Computed values

We ran r²SCAN+rVV10 on a Co atom (bonded to 3 C and N, and to 3 Mo of the surface) of intact adsorbed Co(CO)3(NO) on pristine Mo(110) (at a coverage of 0.89/nm²) and found that its Co-C bond length (min) is 1.76 Å, its d_max(Co–C) is 1.84 Å, its cobalt–nitrogen bond length is 1.88 Å, its shortest adsorbate–surface Co–Mo distance is 2.56 Å, its longest adsorbate–surface Co–Mo bond is 2.62 Å and its height along the surface normal, measured from the adsorbate-free slab's topmost heavy atom is 2.0 Å. We ran r²SCAN+rVV10 on a Co atom (in C2CoO2; bonded to 2 C, and to 2 O of the surface) of the adsorbed product of the step O-H* + CoCp(CO)2 → O-Co(CO)2* + CpH on hydroxylated α-Al2O3(0001), with 15.3 bridging OH per nm² (coverage 0.73 per nm²) (remark: the product may have lower forms) and found that its Co-C bond length (min) is 1.69 Å, its d_max(Co–C) is 1.72 Å, its shortest adsorbate–surface Co–O distance is 1.84 Å, its longest adsorbate–surface Co–O bond is 1.97 Å and its height along the surface normal, measured from the adsorbate-free slab's topmost heavy atom is 1.4 Å. We ran r²SCAN+rVV10 on a Co atom (bonded to 5 C and Co; one of 2 alike) of intact adsorbed dicobalt hexacarbonyl tert-butylacetylene on pristine monoclinic HfO2(-111) (at a coverage of 0.76/nm²) (remark: at best metastable, as a reacted form is lower) and found that its Co-C bond length (min) is 1.72 Å, its d_max(Co–C) is 1.93 Å, its Co-Co bond distance is 2.47 Å and its height along the surface normal, measured from the adsorbate-free slab's topmost heavy atom is 2.7 Å.